At the rVV10 level, HfZrPtSe6 (#156) (under biaxial strain of +1% in the (0001) plane, other dimensions fixed) shows a strain energy per atom of 2.226 meV atom⁻¹ and a mean biaxial stress (tension positive) of 1.423 GPa.
At the DFT (LDA) level, ZrSn3Te8 (P2/m) shows a D(E) averaged from about 0.4 eV below to about 0.4 eV above EF of 0.681 states/eV per atom.
At the AM05 level, Hf2GaP (P63/mmc) shows an enthalpy of formation of -0.87 eV/atom.
At the DFT-HSE06 level, KNa2BiBr6 (#146) (biaxially strained by +1.6% in the (0001) plane) shows a lowest zone-center optical phonon frequency (negative if imaginary) of 42.87 cm⁻¹.
At the DFT (LDA) level, Hf3Al2B4 (#155) (+1.6% [1-100] uniaxial strain) shows a V/N of 12.1 Å³/atom.
At the DFT-r2SCAN level, molybdenum diphosphide (#12) (remark: without LO-TO splitting) shows a highest-frequency Γ mode without LO–TO splitting of 467 cm⁻¹.
According to PET-OMAD-S (machine-learned potential), TaTi3CN (#44) has a compression modulus of 181 GPa.
According to GFN1-xTB (tight binding), Al2Ga2NAs3 (#8) (remark: without LO-TO splitting) has a highest-frequency Γ mode without LO–TO splitting of 400 cm⁻¹.
At the DFT-PBEsol level, ordered Ta0.5Nb0.5Mo3 (#123) (biaxially strained by +1% in the (100) plane) shows a lowest zone-center optical phonon frequency (negative if imaginary) of 128.2 cm⁻¹.
According to DFT-r2SCAN, ordered VSi0.25Ge0.75 (#146) has a V/N of 13.9 Å³/atom.
According to DFT-HSE06, LaPdAs (#216) has a theoretical band-gap energy of 0.94 eV.
At the DFT-HSE06 level, Zr2CuPdAl2 (C2/m) shows a D(E) averaged from about 0.2 eV below to about 0.2 eV above EF of 0.406 states/eV per atom, a spin polarization near the Fermi level of 3.81 % and a highest spin magnetic moment among all atomic sites of 0.753 μ_B.